At the DFT (r2SCAN) level, monoclinic WCu2O5 (#12) shows a ΔHf of -1.47 eV atom⁻¹.